crystal  space group  case  functional  result
ordered Hf0.5Ti1.5N  No. 99  under uniaxial strain of +0.75% in the [001] direction  PBEsol  electronic DOS in a window of about ±0.2 eV centered on the Fermi energy 0.488 states/eV per atom; ΔE vs. the undeformed cell 0.535 meV atom⁻¹; uniaxial stress σ (positive in tension) 1.722 GPa
TiVMoGa4 intermetallic  No. 119  -  r²SCAN+SOC  electronic DOS in a window of about ±0.2 eV centered on the Fermi energy 0.602 states/eV per atom
Mo2Co3Si4 (molybdenum cobalt silicide)  No. 44  +1.2% equibiaxial strain in (001)  PBEsol  atomic volume 13.6 Å³ per atom
Ga3In3Sb5As  No. 6  -  r²SCAN+D3(BJ)  calculated minimum direct band gap 0.211 eV
V2MoO8  Cmm2  -  r²SCAN  distance from vanadium to the furthest atom in its first coordination sphere 2.007 Å
AgSn2Se3 (silver tin selenide)  No. 71  +1% equibiaxial strain in (001)  TPSS  calculated E_gap 0.00 eV
InSeS  No. 14  -  PBEsol  harmonic mean of the directional hole effective masses 0.750 mₑ
CuCPS  No. 160  -  AM05  enthalpy of formation 0.59 eV per atom